{"formula": "Ta", "sg": "Im-3m", "xc": "optB88-vdW", "incompressibility [GPa]": 197, "experiment": "bulk modulus = 190 GPa (adiabatic)"}
{"formula": "Ba₄Cu₃AuAs₄", "sg": "Imm2", "xc": "MACE-MPA-0 (machine-learned potential)", "incompressibility [GPa]": 48}
{"formula": "AlGaTe₅", "sg": "I4̄", "xc": "DFT (r2SCAN)", "incompressibility [GPa]": 19}
{"formula": "Ga₂SSe₂", "sg": "Cm", "xc": "PET-MAD-S 1.6 (machine-learned potential)", "incompressibility [GPa]": 33}
{"formula": "MgSc₂Au", "sg": "P4/mmm", "xc": "DFT (PBEsol)", "incompressibility [GPa]": 83}
{"formula": "Y₃Zn", "sg": "Cmmm", "xc": "PET-MAD-S 1.6 (machine-learned potential)", "incompressibility [GPa]": 46}
{"formula": "Au₁₃Cu₂", "sg": "P1̄", "xc": "MACE-MPA-0 (machine-learned potential)", "incompressibility [GPa]": 135}
{"formula": "ordered Fr₂KI₂.₅Cl₀.₅", "sg": "P3̄m1", "xc": "DFT (PBEsol)", "incompressibility [GPa]": 11}
{"formula": "Zr2Pt12CuAg", "sg": "I4/mmm", "xc": "PET-OMAD-S (machine-learned potential)", "incompressibility [GPa]": 228}
{"formula": "Ta₂S₃", "sg": "P2₁/m", "xc": "PET-OMAD-S (machine-learned potential)", "incompressibility [GPa]": 106}
{"formula": "MgAgZn₂", "sg": "I4̄m2", "xc": "DFT (PBEsol)", "incompressibility [GPa]": 79}
{"formula": "Zr₂TiRuN₄", "sg": "P2₁/m", "xc": "DFT (PBEsol)", "incompressibility [GPa]": 286}